{"formula": "LaFe2Al8", "sg": "Pbam", "xc": "r²SCAN", "largest atomic moment [μB]": 1.73, "magnetisation [T]": 0.00, "size of the spin polarisation at Fermi level [%]": 0.00, "lead of parallel spins over the best other order [meV per magnetic atom]": -27}
{"formula": "CaCrP2O7", "sg": "P-1", "xc": "r2SCAN+U", "largest atomic moment [μB]": 3.11, "magnetisation [T]": 0.00, "lead of parallel spins over the best other order [meV per magnetic atom]": -9}
{"formula": "Pr4N3", "sg": "R-3m", "xc": "PBEsol", "remark": "4f moments left out", "largest atomic moment [μB]": 0.03, "magnetisation [T]": 0.03, "size of the spin polarisation at Fermi level [%]": 23}
{"formula": "FeTa4S8", "sg": "P63/mmc", "xc": "r2SCAN+rVV10", "largest atomic moment [μB]": 3.18, "magnetisation [T]": 0.17, "size of the spin polarisation at Fermi level [%]": 5, "lead of parallel spins over the best other order [meV per magnetic atom]": 9}